Computed values

Q: What does r2SCAN+U give for MoScNa2O4 [P2/m]?
A: The net spin moment is 0.00 Bohr magnetons per atom.

Q: What does r2SCAN+U give for BaSm2CoO5 [Immm]?
A: The G is 63.5 GPa, the modulus of elasticity is 165 GPa, the Poisson's coefficient ν is 0.30, the crystal density is 7.33 g/cm³, the bulk modulus under hydrostatic loading is 136 GPa and the A^U is 0.80.

Task: estimate the r2SCAN result for Y2Ga9Al [P4/mmm].
Answer: shortest Ga–Al distance 2.79 Å, nearest-neighbour spacing d(Ga–Ga) 2.79 Å and shortest Y–Ga distance 3.01 Å

Task: estimate the r2SCAN result for Au2La [P6/mmm].
Answer: G 16.3 GPa, modulus of elasticity 46.0 GPa, Poisson's coefficient ν 0.41, crystal density 12.1 g/cm³, bulk modulus under hydrostatic loading 75.5 GPa and A^U 1.7

Task: estimate the r2SCAN+U result for Ca2ScPuO6 [P21/c].
Answer: Sc 3d electron count per atom (filled states) 1.2, DOS-weighted average of E − E_VBM over occupied Sc 3d states -2.77 eV, Pu 6d electron count per atom (filled states) 1.6, DOS-weighted average of E − E_VBM over occupied Pu 6d states -3.31 eV, Pu 5f electron count per atom (filled states) 4.6 and DOS-weighted average of E − E_VBM over occupied Pu 5f states -1.63 eV

Q: What does r2SCAN give for Fe2ScSiC [Cmcm]?
A: The G is 76.9 GPa, the modulus of elasticity is 198 GPa, the Poisson's coefficient ν is 0.29, the crystal density is 5.27 g/cm³, the bulk modulus under hydrostatic loading is 154 GPa and the A^U is 0.58.

Q: What does r2SCAN give for PtV3Nb2 [P63/mmc]?
A: The elastic modulus c11 is 333 GPa, the elastic modulus c12 is 158 GPa, the elastic modulus c13 is 150 GPa, the elastic modulus c33 is 399 GPa and the elastic modulus c44 is 84.0 GPa.

Q: What does r2SCAN give for Pd4TiZr2As4 [Pm]?
A: The elastic modulus c11 is 183 GPa, the elastic modulus c12 is 106 GPa, the elastic modulus c13 is 89.8 GPa, the elastic modulus c22 is 196 GPa, the elastic modulus c23 is 108 GPa and the elastic modulus c33 is 247 GPa.